DFT results

## Au2InGaO4 (P-3m1)
HSE results
computed least direct gap: 2.70 eV

## ZnInPS (R3m)
HSE results
computed least direct gap: 1.68 eV
density: 4.37 g/cm³
energy above competing phases: 64 meV/atom

## Pb3CdSe4 (R-3m)
HSE results
computed least direct gap: 0.91 eV

## FeHfCl6 (P-31c)
r2SCAN+U+rVV10 results
computed least direct gap: 3.04 eV